## cubic SrSnO3 (Pm-3m)
PBEsol+D3(BJ) results
structural energy difference relative to the Imma form: 46.92 meV per atom